When KAgTeF6 in P3 is calculated with r²SCAN, the valence-band separation Ev1 − Ev2 is 0.12 eV. When tetragonal RaLa₂PdO₅ in P4/mbm, #127 is calculated with r²SCAN, the valence-band separation Ev1 − Ev2 is 0.00 eV. When trigonal Li₂SnCl₆ in P-31m, #162 is calculated with r2SCAN+rVV10, the valence-band separation Ev1 − Ev2 is 0.01 eV. We ran r²SCAN on monoclinic Li₄ScSbO₆ in C2, #5 and found that its valence-band separation Ev1 − Ev2 is 0.16 eV. We ran r²SCAN on tetragonal TiSnO₄ in I4₁md, #109 and found that its valence-band separation Ev1 − Ev2 is 0.54 eV. We ran r2SCAN+rVV10 on monoclinic Cs₃La₂YTe₆ in C2/m, #12 and found that its valence-band separation Ev1 − Ev2 is 0.00 eV. When monoclinic C₁₃H₁₆S₅ in P2₁, #4 is calculated with r2SCAN+rVV10, the valence-band separation Ev1 − Ev2 is 0.00 eV. When tetragonal RaY₂PdO₅ in P4/mbm, #127 is calculated with r²SCAN, the valence-band separation Ev1 − Ev2 is 0.00 eV. When tetragonal Li₂BeGeO₄ in I-4, #82 is calculated with r²SCAN, the valence-band separation Ev1 − Ev2 is 0.08 eV. We ran r²SCAN on cubic NbRuAs in F-43m, #216 and found that its valence-band separation Ev1 − Ev2 is 0.00 eV. When C2H3N5O2 in P212121 is calculated with r2SCAN+rVV10, the valence-band separation Ev1 − Ev2 is 0.00 eV. When trigonal SrPbZn₂O₂S₂ in P3m1, #156 is calculated with r²SCAN, the valence-band separation Ev1 − Ev2 is 0.00 eV. We ran r²SCAN on monoclinic ordered Ta₀.₅Nb₀.₅O₂ in C2/m, #12 and found that its valence-band separation Ev1 − Ev2 is 0.93 eV. We ran r2SCAN+rVV10 on trigonal Sc₃SeI₄Cl₃ in P3m1, #156 and found that its valence-band separation Ev1 − Ev2 is 0.00 eV. We ran r2SCAN+rVV10 on rhombohedral CsK₂Au₃As₂ in R-3m, #166 and found that its valence-band separation Ev1 − Ev2 is 0.00 eV. When orthorhombic Na₂ZnSn₂S₆ in Fdd2, #43 is calculated with r2SCAN+rVV10, the valence-band separation Ev1 − Ev2 is 0.00 eV.